Computed values

HSE06 (relaxed in HSE06) + transition-state theory with r2SCAN prefactors gives low-density a-InGaZnO4 (5.24 g/cm³) with interstitial H (simulation cell of 168 atoms, sample ID 3) (remark: a learned potential made the glass; the activation energy is too high, to judge by measurements) a log10 of the defect's diffusivity in cm²/s (at 100 °C, Fermi level at the conduction band minimum, with trapping at charge -1) of -18.5, a log10 of the defect's diffusivity in cm²/s (at 200 °C, Fermi level at the conduction band minimum, with trapping at charge -1) of -15.2, a log10 of the defect's diffusivity in cm²/s (at 300 °C, Fermi level at the conduction band minimum, with trapping at charge -1) of -13.0 and a log10 of the defect's diffusivity in cm²/s (at 400 °C, Fermi level at the conduction band minimum, with trapping at charge -1) of -11.4.